Simulation summary

When gaseous Zn(OEt)2 is calculated with PBE0-D3(BJ), the coordination bond length Zn-O, central atom to ligand is 1.757 Å, the central Zn atomic charge from intrinsic atomic orbitals is 1.42 e and the atoms-in-molecules (AIM) charge of the central Zn atom is 1.22 e.